GaZnPt6 [Cmmm, orthorhombic] by r2SCAN meta-GGA -> mean Ga–neighbor distance (12 nearest neighbors) 2.767 Å
SnPdRhHf [F-43m, cubic] by HISS -> lowest ω_opt(Γ) (< 0 if imaginary) 53.42 1/cm